DFT results

Crystal; Theory; Remark; log10 of the desorption rate constant in s⁻¹ at 200 °C; log10 of the desorption rate constant in s⁻¹ at 300 °C; log10 of the desorption rate constant in s⁻¹ at 400 °C
AlF3 on the Al-terminated (110) surface of D0₂₃ ZrAl3; detailed balance with unit sticking on rev-vdW-DF2; this method missed its lab check on binding energies; -7.0; -2.9; 0.0